Simulation summary

formula  symmetry  system  method  remark  E_vac − E_VBM [eV]  lab value
BSe (boron monoselenide)  P-62c  (0001) slab  r2SCAN+rVV10  -  5.70  -
Sr3LuScO6  C2  (10-1) slab  r2SCAN  -  3.85  -
Ba2RuO3  Immm  (001) slab  r2SCAN  -  1.60  -
BaCuScS3  Cmcm  (130) surface  r2SCAN  -  4.03  -
monoclinic tungsten(IV) oxide  -  (11-2) slab  r2SCAN+U  -  5.08  -
15R-carborundum  -  (11-20) slab  r2SCAN  -  5.58  SiC (cubic, F-43m): ionisation energy 7 eV (photoemission threshold)
B5C2N5  P-1  (001) slab  r2SCAN  -  4.72  -
Nb3Te2Br4  P-1  (001) slab  r2SCAN+D4  -  5.16  -
P2Se3 (diphosphorus triselenide)  P2_1/c  (010) slab  r2SCAN+rVV10  -  5.66  -
LuZrF7  P2_1  (001) slab  r2SCAN  -  10.21  -
PbSm2ZrO7  Ama2  (110) slab  r2SCAN  4f levels left out  6.17  -
Ba2CaB2N4  P21/c  (101) surface  r2SCAN+rVV10  -  3.14  -
Cu3Ga7Al4(NH3)4Te2Se16  C2  (100) slab  r2SCAN+rVV10  -  1.81  -
Lu3CuO6  P-1  (1-10) slab  r2SCAN+U+rVV10  -  6.30  -
BAsO3  P-3  (10-10) slab  r2SCAN+rVV10  -  6.86  -
CuO2  P21/c  (100) surface  r2SCAN+U+rVV10  -  5.80  -
LiLuTe2  P-3m1  (0001) surface  r2SCAN  -  3.62  -
AgIn(CO3)2  P6_3/m  (0001) slab  r2SCAN+rVV10  -  5.62  -
K2HgTe  Fm-3m  (111) surface  r2SCAN+rVV10  -  3.67  -
KV3Te3  P-1  (010) slab  r2SCAN+rVV10  -  4.10  -
SrBi6O4(PO4)4  P-1  (001) surface  r2SCAN  -  6.05  -
rosiaite-type manganese(II) antimonate  -  (0001) slab  r2SCAN  -  5.90  -
BaCu2Te2  Pnma  (210) surface  r2SCAN+rVV10  -  4.12  -
InGa2S3  C2/c  (001) slab  r2SCAN+rVV10  -  6.24  -
CuGa2AsTe2  I-4m2  (001) slab  r2SCAN+rVV10  -  4.68  -
LiAl2VN4  I-42m  (110) slab  r2SCAN  -  6.83  -
NaLa2SbO6  P2_1/c  (011) slab  r2SCAN+U  -  4.49  -
Tl2O (dithallium oxide)  P6_3/mmc  (0001) slab  r2SCAN+rVV10  -  4.80  -
Al3VO6  P-1  (11-1) surface  r2SCAN+U  -  4.93  -
ThSnAsN  P-3m1  (0001) surface  r2SCAN+rVV10  -  5.24  -
rock-salt ZnO  Fm-3m  (100) surface  r2SCAN  -  5.23  ZnO (P63mc): ionisation energy 7.82 eV (photoemission threshold)
Ca4Ta2O9  P2_1/c  (101) slab  r2SCAN  -  6.06  -